Computed values

| Formula | Symmetry | System | Theory | Remark | Result |
|---|---|---|---|---|---|
| AlAsO10Y4 | Cc | - | r2SCAN meta-GGA | - | calculated density 4.57 g/cm3; ΔE vs. competing phases 57 meV per atom; cohesive energy per atom 6.48 eV per atom |
| MgO2Ti | R-3m | - | HSE06 hybrid DFT | - | calculated minimum vertical gap between the valence and conduction bands 1.70 eV; calculated density 4.44 g/cm3; ΔE vs. competing phases 131 meV per atom |
| (001) Cd2InLiS4 surface | P2/m | atoms: relaxed in HSE06 | r2SCAN+rVV10 | - | IE (semilocal DFT) 6.93 eV; electron affinity (semilocal DFT) 5.13 eV |
| BCs3Ga2S4Te2 | C2/c | - | r2SCAN+rVV10 | - | incompressibility 17 GPa |
| AlO3Rb3 | P-1 | - | r2SCAN meta-GGA | - | mean atomic volume 20.6 Å^3/atom |
| Mg3Zr9O2 | P321 | - | r2SCAN meta-GGA | - | calculated density 5.38 g/cm3; ΔE vs. competing phases 77 meV per atom; cohesive energy per atom 5.23 eV per atom; DOS(E_F) 0.75 per eV per atom |
| SbSiAsO6 | P312 | - | r2SCAN+D4 | - | formation energy per atom -1.85 eV per atom |
| Ge2HfSi | I-42d | - | HSE06 hybrid DFT | - | calculated density 8.01 g/cm3; ΔE vs. competing phases 560 meV per atom |
| Cu2P3Ti2 | P63/mmc | - | r2SCAN meta-GGA | - | calculated band-gap energy 0.00 eV |
| Y2MgNSe2F | P21/m | - | r2SCAN+rVV10 | - | calculated density 4.90 g/cm3; ΔE vs. competing phases 22 meV per atom; cohesive energy per atom 5.48 eV per atom |
| alpha-VO(SO4) | P4/n | - | r2SCAN+rVV10 | - | largest local moment 0.72 μ_B; magnetisation μ_0M 0.16 T; lowest energy among non-FM spin configurations, referenced to FM 1 meV per magnetic atom |
| HfBeSi | P63/mmc | interstitial H | r2SCAN meta-GGA | - | H binding energy (one added atom) -0.59 eV; relaxation volume of one H interstitial 1.0 Å^3; change in total magnetization of the cell upon insertion of one H atom 0.00 μ_B |
| Nb4W5 | Im-3m | - | r2SCAN, for its lowest face | - | γ_s 2.83 J/m2; Φ 4.58 eV |
| Nb6Si5 | Ccce | - | r2SCAN meta-GGA | - | formation energy per atom -0.45 eV per atom |
| ordered Sr0.5Ca0.5BeO2 | Pc | - | r2SCAN+rVV10 | - | G 47 GPa; E-modulus 125 GPa |
| (01-12) rhombohedral calcium uranate surface | - | - | r2SCAN meta-GGA | - | surface energy σ 0.73 J/m2 |
| AsFe16GeRb4Te14 | Cm | - | r2SCAN meta-GGA | the magnetic order is undecided | largest local moment 3.20 μ_B; magnetisation μ_0M 0.01 T; magnitude of the spin polarization at the Fermi level 26 %; lowest energy among non-FM spin configurations, referenced to FM -123 meV per magnetic atom |
| HfIr5Ti2 | Amm2 | - | r2SCAN meta-GGA | - | calculated density 16.87 g/cm3; cohesive energy per atom 7.33 eV per atom; DOS(E_F) 0.478 per eV per atom |
| F48In7PbSc7Sn | P1 | - | r2SCAN0 | - | calculated band-gap energy 6.26 eV |
| N2Re3Ti | P63/mmc | - | r2SCAN meta-GGA | - | formation energy per atom -0.67 eV per atom |
| ScGaO3 | Pnma | - | r2SCAN meta-GGA | - | static relative permittivity 24.9 |
| La2O4SiTe | Pbcm | - | r2SCAN meta-GGA | - | calculated density 6.12 g/cm3; ΔE vs. competing phases -30 meV per atom; cohesive energy per atom 6.51 eV per atom |
| Hg3Nb4Re4Ti4 | I4/mmm | - | r2SCAN meta-GGA | - | magnetization M 0.00 μ_B/atom |
| AlBeCuTe4Zn | I-4 | H interstitial | the study of a defect (r2SCAN, against HSE06's band edges) | - | defect formation energy at mid-gap under the most favorable growth conditions 1.44 eV |
| GeO6SrTe | P312 | - | HSE06 hybrid DFT | - | calculated band-gap energy 5.13 eV |
| AsOYZn | P4/nmm | - | r2SCAN+rVV10 | - | mean atomic volume 17.0 Å^3/atom |
| Mn4Rh3Te4 | P-43m | - | r2SCAN meta-GGA | - | calculated density 7.68 g/cm3; ΔE vs. competing phases 63 meV per atom; cohesive energy per atom 3.92 eV per atom; DOS(E_F) 0.39 per eV per atom |
| ScZr2Ru4Bi | I4/mmm | - | RPBE | - | N adsorption energy (RPBE) -1.21 eV |
| In2SiF6 | Fm-3m | - | r2SCAN meta-GGA | - | calculated density 4.11 g/cm3; ΔE vs. competing phases 23 meV per atom; cohesive energy per atom 4.37 eV per atom |
| In2W3O12 | P213 | - | DFT (PBEsol) | with most of the surface rearranged | equilibrium morphology flatness 1; elongation of the crystal's equilibrium form 1 |
| Al14Mg3O24 | Cm | - | r2SCAN meta-GGA | - | calculated density 3.61 g/cm3; ΔE vs. competing phases 21 meV per atom; cohesive energy per atom 6.27 eV per atom |
| Cr2O6Pd | Cmmm | - | r2SCAN meta-GGA | the magnetic order is undecided | largest local moment 1.84 μ_B; magnetisation μ_0M 0.27 T; magnitude of the spin polarization at the Fermi level 99 %; lowest energy among non-FM spin configurations, referenced to FM -1.5 meV per magnetic atom |